Simulation summary

[DFT (PBEsol)] AgPt [P6̄m2]: net moment = 0.00 μB per atom